DFT results

Task: estimate the r2SCAN+rVV10 result for C₈H₂₀N₄P₂S₂ (P2₁/c, no. 14).
Answer: number of 2p electrons per carbon atom in filled states 3.2, VBM-referenced center of mass of the occupied C 2p partial DOS -5.35 eV, number of 1s electrons per hydrogen atom in filled states 0.6, VBM-referenced center of mass of the occupied H 1s partial DOS -5.48 eV, number of 3p electrons per phosphorus atom in filled states 1.7 and VBM-referenced center of mass of the occupied P 3p partial DOS -5.28 eV

Task: estimate the r2SCAN+U result for Li₃UO₄ (I4/mmm, no. 139).
Answer: number of 6d electrons per uranium atom in filled states 1.7, VBM-referenced center of mass of the occupied U 6d partial DOS -4.44 eV, number of 5f electrons per uranium atom in filled states 2.6, VBM-referenced center of mass of the occupied U 5f partial DOS -1.69 eV, number of 2p electrons per oxygen atom in filled states 4.8 and VBM-referenced center of mass of the occupied O 2p partial DOS -3.28 eV

Q: What does r2SCAN+rVV10 give for HgCd4Se5 (P3m1)?
A: The bulk-to-shear modulus ratio is 3.95, the vl is 3.44 km/s, the vt is 1.50 km/s, the Debye-averaged speed of sound is 1.69 km/s, the Debye characteristic temperature is 165 K and the theoretical minimum κL is 0.38 W/m-K.

Task: estimate the r2SCAN meta-GGA result for CaY3Se4 (Cmmm).
Answer: visible light transmittance of a 10 nm film 84 %, hyperbolic spectral bandwidth Δ(ħω) 0.00 eV and average imaginary part of the interband relative permittivity (800–2500 nm) 9.5

Q: What does r2SCAN meta-GGA give for YFeCoGe₂ (I-4m2, no. 119)?
A: The formation energy is -0.48 eV per atom.

Q: What does r2SCAN+rVV10 give for K₂TlCdBr₆ (P2₁/c, no. 14)?
A: The formation energy is -1.29 eV per atom.

Q: What does r2SCAN+rVV10 give for CsRbK₂OCl₂ (I4mm, no. 107)?
A: The number of 5p electrons per cesium atom in filled states is 5.9, the VBM-referenced center of mass of the occupied Cs 5p partial DOS is -9.32 eV, the number of 4p electrons per rubidium atom in filled states is 6.0, the VBM-referenced center of mass of the occupied Rb 4p partial DOS is -12.05 eV, the number of 3p electrons per potassium atom in filled states is 6.0 and the VBM-referenced center of mass of the occupied K 3p partial DOS is -13.68 eV.

Task: estimate the r2SCAN meta-GGA result for ScTiGa2 (P4/mmm).
Answer: resistivity–mean free path product along the worst axis 37.8 ×10⁻¹⁶ Ω m²

Task: estimate the r2SCAN meta-GGA result for SrMg₉Ga₃ (C2/m, no. 12).
Answer: average Sr Bader charge 1.23 e, average Mg Bader charge 0.99 e and average Ga Bader charge -3.10 e

Task: estimate the r2SCAN meta-GGA result for Ca₂Pt₃Si (P6₃/mmc, no. 194) (remark: metallic, and in good metals electrons carry most of the heat).
Answer: bulk-to-shear modulus ratio 2.16, vl 4.51 km/s, vt 2.41 km/s, Debye-averaged speed of sound 2.69 km/s, Debye characteristic temperature 306 K and theoretical minimum κL 0.76 W/m-K

Task: estimate the r2SCAN+rVV10 result for C6H5NO5S (P-1).
Answer: electron mass 2° off the c-axis 2.1 m0

Q: What does r2SCAN+U give for Mn₉(PO₄)₈ (P-1, no. 2)?
A: The electron effective mass at 16° from the b axis is 21 m0 and the CB effective mass me* at 22° from the a* direction is 25 m0.

Q: What does r2SCAN meta-GGA give for MgRhGa (I4mm)?
A: The ⟨V_Bader⟩(Mg) is 5.6 Å³, the ⟨V_Bader⟩(Rh) is 23.0 Å³ and the ⟨V_Bader⟩(Ga) is 17.3 Å³.

Q: What does r2SCAN+U give for Cs₄Cu₃F₁₀ (C2/m, no. 12)?
A: The calculated bandgap energy is 2.81 eV.

Task: estimate the r2SCAN meta-GGA result for YMg₂Ni (Cmcm, no. 63).
Answer: resistivity–mean free path product along the worst axis 26.2 ×10⁻¹⁶ Ω m²

Task: estimate the r2SCAN+U result for Ba3U2PuO9 (Cm).
Answer: electron effective mass at 21° from [10−1] 1.7 m0, electron effective mass along b 1.7 m0 and electron effective mass at 2° from [101] 2.5 m0